r²SCAN ΔSCF run on 4H-SiC [P63mc], B on C's site next to Cl on C's site, 4H polytype, charge +2, on the C site with 4 Si at 1.88 to 1.90 Å and the C site with 4 Si at 1.89 Å, atom: Si with 2 C at 1.83 Å, 1 B at 1.85 Å and 1 Cl at 2.33 Å, 1.8 Å from the defect (remark: such values missed their lab check; the frozen core may make Si's shifts 10 to 20% too large) finished: Si 2p core-level shift relative to the same site in the perfect crystal = 0.70 eV, Si 2p core-level shift with respect to the site-averaged pristine bulk value = 0.69 eV, initial-state component of the silicon 2p XPS chemical shift, referenced to the same crystallographic site in the defect-free host = 0.82 eV, final-state contribution to the Si 2p core-level shift relative to the same site in the perfect crystal = -0.12 eV